| Formula | System | Functional | Remark | Result |
|---|---|---|---|---|
| reaction Rh(EtCp)(cod)* → Rh(cod)* + (EtCp)* on Rh(111) precovered with 5.7 CO per nm² | 1.57 nm² cell, cod: 1,5-cyclooctadiene | RPBE//rev-vdW-DF2 | the saddle is mainly another motion than the bond's breaking | activation barrier from the adsorbed reactant 0.21 eV |
| cyclo[CH2CH2CH2CH2CHCH]* + * → cyclo[CH2CH2CH2CHCHCH]* + H* over Pt(111) | - | RPBE//rev-vdW-DF2 | - | activation barrier from the adsorbed reactant 0.92 eV; energy of the transition state relative to the gas-phase reactant 0.68 eV |
| splitting of surface-bound CH3NH into surface-bound CH2NH and one hydrogen adatom on the molybdenum/silicon-terminated (110) face of tetragonal MoSi2 | - | optB88-vdW//rev-vdW-DF2 | the same calculation in rev-vdW-DF2 missed its lab check | activation barrier from the adsorbed reactant 1.03 eV |
| the reaction cyclo[CCHCH(O)CHCH]* → cyclo[CCCHCH(O)CH]* + H* on Ir(100) | - | r²SCAN+rVV10//rev-vdW-DF2 | the same calculation in rev-vdW-DF2 missed its lab check | activation barrier from the adsorbed reactant 0.48 eV |
| splitting of chemisorbed MoOI into adsorbed MoO and an iodine adatom on Si-terminated Mo5Si3(110) | - | r²SCAN+rVV10//rev-vdW-DF2 | the same calculation in rev-vdW-DF2 missed its lab check | activation barrier from the adsorbed reactant 1.74 eV |
| CH3CH(CH3)NCHCH3* → CH3CH(CH3)NCCH3* + H* on Al/Cu-terminated η2-CuAl(001) (axes b < c < a) | - | RPBE//rev-vdW-DF2 | - | activation barrier from the adsorbed reactant 0.36 eV; energy of the transition state relative to the gas-phase reactant -0.11 eV |
| the reaction SiI3N(C(CH3)(NCH3))(CH3)* → SiI2N(C(CH3)(NCH3))(CH3)* + I* on Ni/Si-terminated NiSi(010) (axes b < a < c) | - | rev-vdW-DF2 | this method missed its lab check; a lower, chelated state may have been missed | activation barrier from the adsorbed reactant 0.20 eV |
| bond cleavage in AlH(CH3)2* yielding Al(CH3)2* and H* on the Al/Rh-terminated (110) facet of RhAl decorated with Rh adatoms at 15.8 nm⁻² | 1.01 nm² cell | optB88-vdW//rev-vdW-DF2 | the same calculation in rev-vdW-DF2 missed its lab check on clean surfaces' barriers; a bond is so stretched that an adsorbate may be little more than its pieces; a pose with a barely broken bond is lower; an adsorbed state may be short-lived; it may split as it lands; the top lies below the separated reactants or products | activation barrier from the adsorbed reactant 0.04 eV |
| Al(N(CH3)2)2Cl → Al(N(CH3)2)2 + Cl (all species adsorbed, Ni2Al3(10-11), Al termination) | - | RPBE//rev-vdW-DF2 | - | activation barrier from the adsorbed reactant 0.73 eV; energy of the transition state relative to the gas-phase reactant -1.17 eV |
| Al–F scission step Al(N(CH3)2)2F* → Al(N(CH3)2)2* + F* on the Al-terminated D023 ZrAl3(110) slab | - | RPBE//rev-vdW-DF2 | - | activation barrier from the adsorbed reactant 0.49 eV; energy of the transition state relative to the gas-phase reactant -1.22 eV |
| reaction Si3H8* → SiH3SiH2* + SiH3* on Ru/Si-terminated CsCl-type RuSi(110) precovered with 7.2 Cl per nm² | 0.97 nm² cell | rev-vdW-DF2 | this method missed its lab check on clean surfaces' barriers; the surface itself rearranges; the layer rearranges into a higher form than its reference, and a lower one may exist; it may split as it lands; only an estimate, as no saddle converged | activation barrier from the adsorbed reactant 0.70 eV |
| reaction Ti(N(CH3)2)3(Cp)* → Ti(N(CH3)2)2(Cp)* + N(CH3)2* on Si/Ti-terminated C54-TiSi2(131) (axes a < b < c) | - | rev-vdW-DF2 | this method missed its lab check; an adsorbate's ring lies on the surface, and has nearly left its metal | activation barrier from the adsorbed reactant 0.94 eV |
| reaction HfH(NH2)CpCl* → Hf(NH2)CpCl* + H* on Hf/N-terminated HfN(100) | - | RPBE//rev-vdW-DF2 | - | activation barrier from the adsorbed reactant 0.96 eV |
| SiCl4* → SiCl3* + Cl* on a CoSi(100) slab (Co/Si-terminated) with a preadsorbed EtCp coverage of 1.9 nm⁻² | 1.56 nm² cell | optB88-vdW//rev-vdW-DF2 | the same calculation in rev-vdW-DF2 missed its lab check on clean surfaces' barriers; DFT didn't follow the whole path | activation barrier from the adsorbed reactant 0.45 eV |
| the reaction Al(C2H5)2(hfac)* → Al(C2H5)(hfac)* + C2H5* on Al/Cu-terminated θ-CuAl2(101) | hfac: hexafluoroacetylacetonate | r²SCAN+rVV10//rev-vdW-DF2 | the same calculation in rev-vdW-DF2 missed its lab check; an earlier saddle may be higher; further bonds break past the saddle | activation barrier from the adsorbed reactant 0.35 eV; energy of the transition state relative to the gas-phase reactant -1.74 eV |
| reaction SiHCl3* → SiHCl2* + Cl* on Si-terminated NbSi2(10-12) precovered with 9.1 Cl per nm² | 1.53 nm² cell | r²SCAN+rVV10//rev-vdW-DF2 | the same calculation in rev-vdW-DF2 missed its lab check on clean surfaces' barriers; the surface itself rearranges; the layer rearranges into a lower form than its reference; an adsorbed state may be short-lived; the layer has a lower arrangement that the search missed; counts from the reactant's rearranged layer; the top may be too high, as its layer is in a higher form than the reactant's; the search may have missed a lower arrangement of the layer; may include a further rebuilding of the surface | activation barrier from the adsorbed reactant 2.22 eV |
| reaction Al(CH3)2Cl* → Al(CH3)Cl* + CH3* on Al-terminated RuAl(100) precovered with 2.5 acac per nm² | 1.61 nm² cell, acac: acetylacetonate | rev-vdW-DF2 | this method missed its lab check on clean surfaces' barriers; the saddle has no imaginary mode on a rigid slab | activation barrier from the adsorbed reactant 1.04 eV |
| the reaction MoO2Cl2* → MoO2Cl* + Cl* on Mo(321) precovered with 12.6 NH per nm² | 1.11 nm² cell | r²SCAN+rVV10//rev-vdW-DF2 | the same calculation in rev-vdW-DF2 missed its lab check on clean surfaces' barriers; a bond is so stretched that an adsorbate may be little more than its pieces; it may split as it lands; the saddle has no imaginary mode on a rigid slab | activation barrier from the adsorbed reactant 0.10 eV |
| reaction AlCl3* → AlCl2* + Cl* on Al/Sc-terminated Al3Sc(111) precovered with 2.5 (MeCp) per nm² | 2.03 nm² cell | optB88-vdW//rev-vdW-DF2 | the same calculation in rev-vdW-DF2 missed its lab check on clean surfaces' barriers; the surface itself rearranges; the layer rearranges into a higher form than its reference, and a lower one may exist; an adsorbed state may be short-lived; it may split as it lands; the saddle has no imaginary mode on a rigid slab; may include a further rebuilding of the surface | activation barrier from the adsorbed reactant 0.02 eV |
| reaction of adsorbed Mo(NH)I to form adsorbed Mo(HI)N at the molybdenum/nitrogen-terminated (001) face of beta-phase Mo2N | - | r²SCAN+rVV10//rev-vdW-DF2 | the same calculation in rev-vdW-DF2 missed its lab check; the program warned about an electronic state; a lower path, on which other bonds change too, may exist | activation barrier from the adsorbed reactant 3.27 eV |
| reaction Co(acac)3* → Co(CH3C(O)CHC(CH2)O)(acac)2* + H* on Si-terminated CoSi2(111) precovered with 6.1 H per nm² | 1.49 nm² cell, acac: acetylacetonate | optB88-vdW//rev-vdW-DF2 | the same calculation in rev-vdW-DF2 missed its lab check on clean surfaces' barriers | activation barrier from the adsorbed reactant 0.88 eV |
| NH2* → NH* + H* on the Sc/Si-terminated ScSi(010) surface (lattice constants c < a < b) | - | optB88-vdW//rev-vdW-DF2 | the same calculation in rev-vdW-DF2 missed its lab check | activation barrier from the adsorbed reactant 1.96 eV |
| surface reaction CH3CH2I(ads) → C2H5(ads) + I(ads) on Ru(0001) precovered with 1.9 ethylcyclopentadienyl groups per nm² | 1.59 nm² cell | RPBE//rev-vdW-DF2 | further bonds break past the saddle | activation barrier from the adsorbed reactant 0.14 eV; reverse activation barrier from the separately adsorbed products 0.69 eV |
| the reaction Ti(CH3)Cl* → Ti(CH3)* + Cl* on Si/Ti-terminated Ti5Si3(0001) | - | rev-vdW-DF2 | this method missed its lab check; the program warned about an electronic state | activation barrier from the adsorbed reactant 0.41 eV |